Computed values

DFT (r2SCAN) run on BiAs3 (R-3m), (0001) surface, 7.3 Å film finished: surface energy = 0.13 J/m²
DFT-PBEsol run on Ge₂TiZr₂ (P4/mbm), (1 0 1) surface, film 11.6 angstroms in thickness finished: surface energy = 2.25 J/m²
EAM (force field) run on PdTa₃ (Cmmm), (1 0 0) surface, film 3.4 angstroms in thickness finished: surface energy = 2.30 J/m²
HSE12 run on AsCu₂SSe₂ (Cmc2₁), (0 1 0) surface, film 3.7 angstroms in thickness (remark: doubtful: it includes the strain energy of another functional's geometry) finished: surface energy = 0.10 J/m²
EAM (force field) run on Ta3Mo (C2/m), (100) surface, 13.8 Å film finished: surface energy = 2.08 J/m²
hybrid DFT (HSE06) run on Sc3NO3 (P21/m), (010) surface, 4.7 Å film finished: surface energy = 1.85 J/m²
PET-OMat-S (machine-learned potential) run on MgTe₃Zn₂ (Cmc2₁), (1 1 0) surface, film 12.8 angstroms in thickness finished: surface energy = 0.22 J/m²
rev-vdW-DF2 run on AlBaSnZn₂ (I4mm), (1 0 0) surface, film 11.5 angstroms in thickness (remark: doubtful: it includes the strain energy of another functional's geometry) finished: surface energy = 0.84 J/m²
DFT (r2SCAN) run on Mg₂MnPd₃ (P3̄m1), (101̄0) surface, film 11.4 angstroms in thickness (remark: not the ground state) finished: surface energy = 1.45 J/m²
DFT-PBEsol run on zincblende AlAs (F4̄3m), (1 1 0) surface, film 6.0 angstroms in thickness finished: surface energy = 0.86 J/m²
r²SCAN+rVV10 run on LaNi₂ScSi₂ (P3̄m1), (112̄0) surface, film 8.2 angstroms in thickness finished: surface energy = 1.84 J/m²
DFT (LDA) run on Ca₂GeSiZn₂ (P6̄m2), (112̄0) surface, film 6.3 angstroms in thickness (remark: doubtful: it includes the strain energy of another functional's geometry) finished: surface energy = 1.32 J/m²
r²SCAN+SOC run on SrMgZnGe2 (I-4m2), (100) surface, 4.4 Å film finished: surface energy = 0.84 J/m²
DFT-PBEsol run on anticotunnite Li₂S, (0 1 0) surface, film 9.4 angstroms in thickness finished: surface energy = 0.63 J/m²
DFT-PBEsol run on C₂HfIn₂V₃ (P3m1), (112̄0) surface, film 6.1 angstroms in thickness finished: surface energy = 2.33 J/m²
optB88-vdW run on Pt3Ag2 (I4/mmm), (001) surface, 10.1 Å film (remark: doubtful: it includes the strain energy of another functional's geometry) finished: surface energy = 1.13 J/m²
hybrid DFT (HSE06) run on BeSiSb2 (I-42d), (110) surface, 8.2 Å film (remark: doubtful: it includes the strain energy of another functional's geometry) finished: surface energy = 0.83 J/m²
r²SCAN+SOC run on BaMg₃ (Fm3̄m), (1 1 0) surface, film 22.0 angstroms in thickness (remark: doubtful: it includes the strain energy of another functional's geometry) finished: surface energy = 0.52 J/m²
hybrid DFT (HSE06) run on O₄PbZr (I4₁/a), (1 1 0) surface, film 5.5 angstroms in thickness finished: surface energy = 1.29 J/m²
WC run on CaGa₂Ni₂ (P4/nmm), (1 0 0) surface, film 4.1 angstroms in thickness finished: surface energy = 1.25 J/m²
r²SCAN+SOC run on Pt₂Sn₃ (R3̄c), (112̄0) surface, film 10.2 angstroms in thickness (remark: doubtful: it includes the strain energy of another functional's geometry) finished: surface energy = 1.00 J/m²
DFT (r2SCAN) run on Ti3CoZn2 (P4/mmm), (101) surface, 11.5 Å film (remark: doubtful: the reference from which the result counts may be unsound) finished: surface energy = 1.61 J/m²
DFT-PBEsol run on TiV3 (Cmcm), (010) surface, 8.6 Å film finished: surface energy = 2.32 J/m²
DFT-PBEsol run on O₃RuTi (P2₁/m), (1 0 0) surface, film 10.4 angstroms in thickness finished: surface energy = 1.29 J/m²